tetragonal Mo₂N by TASK (remark: not checked against measurements; the lattice has imaginary phonons at 295 K in one or more functionals) => areal ballistic conductance for transport normal to the (001) plane 0.845 ×10¹⁵ S/m², areal ballistic conductance for transport normal to the (100) plane 0.924 ×10¹⁵ S/m², areal ballistic conductance for transport normal to the (110) plane 0.915 ×10¹⁵ S/m², areal ballistic conductance for transport normal to the (101) plane 0.917 ×10¹⁵ S/m², areal ballistic conductance for transport normal to the (111) plane 0.919 ×10¹⁵ S/m², ballistic conductance per area, mean over all planes 0.909 ×10¹⁵ S/m²
amorphous Ga-Zn oxide (Ga:Zn = 1:5), Ga atom (bonded to 4 O; 3.86 Å from the defect) at an O vacancy holding two H (charge +2; as one H on metal and a hydroxyl; the missing O was bonded to 4 Zn; nearest metals Zn at 2.1 Å, Zn at 2.2 Å, Zn at 2.3 Å, Zn at 2.8 Å and Zn at 3.7 Å) by HSE06 on r2SCAN geometries (remark: such values missed their lab check; a learned potential made the glass) => C_Q (e²qQ/h) of ⁷¹Ga -17.1 MHz
NHCH2CH2N adsorbed on Al/Ni-terminated NiAl(110) by rev-vdW-DF2 => Bader net charge Q_ads -1.97 e, change in work function due to adsorption of one adsorbate per 0.94 nm² -0.76 eV, largest harmonic frequency of the adsorbed species 3340 cm⁻¹
RhSi (space group P213), off-center Cl on Rh's site by r2SCAN + defect scattering theory (remark: not checked against measurements; only the initial slope, as a whole at.% may add far less) => residual resistivity per atomic percent in the dilute limit 599 μΩ cm per at.%
Al₅Mo (space group R3̄c), Mo self-interstitial by RPBE + transition-state theory with r2SCAN vibrations (remark: the same calculation in r2SCAN missed its lab check on diffusion in compounds; its lowest form is Mo on Al's site plus Al interstitial; a lower path may exist) => lg D of the migrating defect in the [001] direction (c axis), D in cm² s⁻¹, 300 °C -8.6
gas-phase dissociation Hf(NEtMe)4⁻ → Hf(NEtMe)3 + NEtMe⁻ by ωB97M-V//ωB97X-D3(BJ) (remark: not checked against measurements; more diffuse functions might bind the anion more; the ion is at best metastable) => dissociation energy (T = 0 K) 2.88 eV
Σ3(774)/(558)[11̄0] asymmetric tilt GB in bcc Ta by PBEsol with spin–orbit coupling + Landauer transport (remark: the same calculation in r2SCAN missed its lab check; may depend on the cell's size) => area-specific resistance 1.01 fΩ m², electron reflection coefficient R (mean) 63.8 %, G/A (Landauer) 0.6350 ×10¹⁵ S/m²
isolated neutral I–Ir diatomic system, lowest-lying state found, unrestricted orbitals by scalar-relativistic r2SCAN => ⟨S²⟩(R = 0.4 Å) 2.00, ⟨S²⟩(R = 0.45 Å) 0.00, ⟨S²⟩(R = 0.5 Å) 0.00, ⟨S²⟩(R = 0.6 Å) 2.01, ⟨S²⟩(R = 0.7 Å) 0.00, ⟨S²⟩(R = 0.8 Å) 0.00
one tungsten atom incorporated on the titanium sublattice of C54-type TiSi₂ at 1.8 Å below the silicon-terminated (111) face, indexed with a < b < c by r2SCAN+rVV10 on rescaled rev-vdW-DF2 geometries (remark: the same calculation in rev-vdW-DF2 missed its lab check on pure metals; the clean surface is partly reconstructed) => E_sub (W replacing Ti, solid W and Ti as references) 1.32 eV, segregation energy relative to the equivalent site 4.7 Å below the surface (negative if this site is favored) 0.50 eV
bare amorphous InGaZnO4, surface Zn atom (bonded to 3 O, and to O of the adsorbate; 1.6 Å below the adsorbate-free surface's top heavy atom) beside intact adsorbed EtOH, coverage 0.86 per nm² by r2SCAN on r2SCAN+rVV10 geometries (remark: one small patch, and a learned potential made the glass) => ground-state Bader charge of Zn 1.32 e, net Bader charge of the core-ionized zinc atom, core-hole charge included 1.91 e
antipolar orthorhombic (Pbca) ZrO2 with Mg on 3.12% of the cation sites and compensating vacancies on 1.56% of the O sites, clamped to the polar phase's (111) plane at -2% biaxial strain, in its own lowest orientation, one quasi-random Zr31MgO63 cell by r2SCAN (remark: not checked against measurements) => energy difference from the polar Pca2_1 film, E − E_film(Pca2_1) -14.2 meV per formula unit
amorphous In-Ga-Zn oxide (In:Ga:Zn = 2:1:1), Zn atom (bonded to 5 O; to 4 O without the defect; 2.35 Å from the defect) at interstitial H (charge +1; as a hydroxyl; nearest metals Zn at 2.3 Å, Ga at 2.4 Å, Zn at 2.9 Å, Zn at 3.0 Å and In at 3.0 Å) by r2SCAN (remark: not checked against measurements; a learned potential made the glass; the structure isn't a minimum in HSE06; without the cell's charged background, about 0.2 eV higher per unit of positive charge; with the core hole its sign may differ) => initial-state chemical shift of the Zn 1s binding energy from its mean in the defect-free film 0.32 eV, change in the atom's initial-state Zn 1s binding energy on introducing the defect 0.15 eV